DFT results

Crystal, Space group, System, Functional, Length of the most stretched Ta–C bond at 0% shear strain [Å], Length of the most stretched Ta–C bond at 1.4% shear strain [Å], Length of the most stretched Ta–C bond at 3.5% shear strain [Å], Length of the most stretched Ta–C bond at 7% shear strain [Å], Length of the most stretched Ta–C bond at 10.5% shear strain [Å]
tantalum(IV) carbide (TaC), "Fm-3m, cubic", "under (111)[11-2] shear, all other stress components relaxed", r2SCAN, 2.231, 2.237, 2.247, 2.266, 2.287